First-principles data

| Formula | Symmetry | System | Method | Remark | Quadrupole coupling constant C_Q(²⁷Al) [MHz] | Voronoi spin population of the atom [electrons] |
|---|---|---|---|---|---|---|
| wurtzite AlN | P63mc | Hf on Al's site next to Ti on Al's site, charge -1, spin 3/2, about C1 symmetry, nucleus: Al with 4 N at 1.82 to 1.91 Å, 3.18 Å from the atom with the most spin | DD-PBE0 on HSE06 geometries | the ground state is unsure | -4.58 | 0.013 |